Calculated properties

When BeCo2O4 [Fd-3m] is calculated with DFT-r2SCAN, the bulk modulus K is 247 GPa.
When K2Tl10U3O15 [Cm] is calculated with DFT-r2SCAN, the total magnetic moment per atom is 0.00 μB per atom.
We ran r2SCAN+rVV10 on TiPtSb [F-43m] and found that its crystallographic density Dx is 10.09 g/cm³, its cohesive energy is 5.33 eV/atom and its DOS at the Fermi level is 0.94 per eV per atom.
We ran G₀W₀@r2SCAN, before the exciton on PbLiBr3 [#161] and found that its one-shot GW bandgap before subtracting the exciton binding energy is 5.18 eV.
We ran r2SCAN on scandium-doped 4H-SiC with a doping concentration of 10^17 cm⁻³, grown at 1425 °C and anion share 0.8 (remark: in holes, at the solubility limit) and found that its doping limit in cm⁻³ (log10) is 14.47.
When ZnTe, doped with 10^19.22 cm⁻³ P, grown at 1000 °C with anion share 0 is calculated with r2SCAN, the log10 of the free hole concentration p in cm⁻³ is 19.22, the log₁₀ of the concentration of compensating charges in cm⁻³ is 15 and the supersaturation Δμ is -0.613 eV.
We ran r2SCAN+rVV10 on Ta2Se3 [#187] (spin-restricted) and found that its volume is 21.2 A^3/atom.
We ran optB86b-vdW on ZrBi2O4Cl2 [#139] and found that its total magnetic moment per atom is 0.00 μB per atom.